Calculated properties

r2SCAN predicts that Sr2MgZn (P4/mmm) (remark: metallic, and in good metals electrons carry most of the heat) has an electronic thermal conductivity by Wiedemann Franz at 300 K of 25 W/(m K), a bulk over shear modulus of 1.54, a longitudinal sound speed of 3.57 km/s, a transverse sound speed of 2.11 km/s, a mean sound speed of 2.34 km/s, a Debye temperature of 217 K and a minimum lattice thermal conductivity of 0.42 W/(m K).
r2SCAN predicts that tetragonal MoGeSi (P4/nmm, tetragonal) (remark: metallic, and in good metals electrons carry most of the heat) has an electronic thermal conductivity by Wiedemann Franz at 300 K of 37 W/(m K), a bulk over shear modulus of 1.31, a longitudinal sound speed of 7.17 km/s, a transverse sound speed of 4.41 km/s, a mean sound speed of 4.86 km/s, a Debye temperature of 587 K and a minimum lattice thermal conductivity of 1.5 W/(m K).
r2SCAN predicts that orthorhombic Y₃In₅ (Cmcm, orthorhombic) (remark: metallic, and in good metals electrons carry most of the heat) has an electronic thermal conductivity by Wiedemann Franz at 300 K of 16 W/(m K), a bulk over shear modulus of 2.30, a longitudinal sound speed of 3.84 km/s, a transverse sound speed of 2.02 km/s, a mean sound speed of 2.25 km/s, a Debye temperature of 227 K and a minimum lattice thermal conductivity of 0.50 W/(m K).
r2SCAN predicts that orthorhombic V₂P (Pnma, orthorhombic) (remark: metallic, and in good metals electrons carry most of the heat) has an electronic thermal conductivity by Wiedemann Franz at 300 K of 15 W/(m K), a bulk over shear modulus of 1.92, a longitudinal sound speed of 7.95 km/s, a transverse sound speed of 4.41 km/s, a mean sound speed of 4.91 km/s, a Debye temperature of 629 K and a minimum lattice thermal conductivity of 1.7 W/(m K).